DFT results

- Sb1 Sc1 Se3 (R3m), neutral Sc vacancy, Sc-rich: r2SCAN+rVV10 E_f 6.39 eV
- Al1 Pt2 Zn1 (P4/mmm): r2SCAN formation enthalpy -0.84 eV/atom